the gas-phase reaction Ti(N(CH3)2)4 + cyclo[CH2SiH2CH2SiH2] → Ti(CH2SiH2CH2SiH2N(CH3)2)(N(CH3)2)3 (second reactant: a molecular model of a carbosilane ring of two Si; surface modeled: a low-k organosilicate) was studied in PW6B95-D3(BJ)//ωB97X-D3(BJ) (remark: not checked against measurements), where its enthalpy change of the reaction at 298 K equals -62.7 kJ mol⁻¹.

the gas-phase reaction Si(OEt)4 + H2S → Si(OEt)3(SH) + EtOH was studied in PBE0-D3(BJ) (remark: not checked against measurements), where its reaction enthalpy ΔHr at T = 298 K equals 48.9 kJ mol⁻¹ and its ΔS of reaction at T = 298 K and p = 1 bar equals 40 J/(mol K).

Within r2SCAN+rVV10//PBE0-D3(BJ), the gas-phase reaction Ti(N(CH3)2)3Cp → Ti(N(CH3)2)3 + Cp (remark: not checked against measurements) is found to have a reaction enthalpy ΔrH at T = 298 K of 340.0 kJ mol⁻¹.

the gas-phase ligand exchange MoH2Cp2 + Al(CH3)3 → MoH(CH3)Cp2 + AlH(CH3)2 was studied in r2SCAN-D4//ωB97X-D3(BJ) (remark: not checked against measurements), where its enthalpy change of the reaction at 298 K equals 84.1 kJ mol⁻¹.

the gas-phase oxidative addition Ru(CO)3 + CH4 → RuH(CH3)(CO)3 was studied in ωB97M-V//ωB97X-D3(BJ) (remark: this method missed its lab check on transition metals' reaction enthalpies), where its enthalpy change of the reaction at 298 K equals -68.4 kJ mol⁻¹, its reaction Gibbs free energy (T = 100 °C, p = 1 bar) equals -15.6 kJ mol⁻¹, its reaction Gibbs free energy (T = 200 °C, p = 1 bar) equals -1.4 kJ mol⁻¹, its reaction Gibbs free energy (T = 300 °C, p = 1 bar) equals 12.6 kJ mol⁻¹ and its reaction Gibbs free energy (T = 400 °C, p = 1 bar) equals 26.3 kJ mol⁻¹.

the gas-phase reaction Ga(iPr)3 → GaH(iPr)2 + propene was studied in CCSD(T)//PBE0-D3(BJ) (remark: not checked against measurements), where its reaction enthalpy ΔHr at T = 298 K equals 95.3 kJ mol⁻¹.

the gas-phase reaction BMe2(NHiPr) → BHMe2 + HN=CMe2 was studied in ωB97M-V//PBE0-D3(BJ) (remark: not checked against measurements), where its reaction enthalpy ΔHr at T = 298 K equals 215.1 kJ mol⁻¹, its ΔGr at 298 K and 1 bar equals 160 kJ mol⁻¹, its ΔGr at 500 K and 1 bar equals 122 kJ mol⁻¹ and its ΔGr at 700 K and 1 bar equals 84 kJ mol⁻¹.

the gas-phase reaction MoO2Br2 + SiH4 → MoO2HBr + SiH3Br was studied in ωB97M-V//PBE0-D3(BJ) (remark: not checked against measurements), where its reaction enthalpy ΔHr at T = 298 K equals 47.0 kJ mol⁻¹, its ΔGr at 298 K and 1 bar equals 40 kJ mol⁻¹, its ΔGr at 500 K and 1 bar equals 34 kJ mol⁻¹ and its ΔGr at 700 K and 1 bar equals 28 kJ mol⁻¹.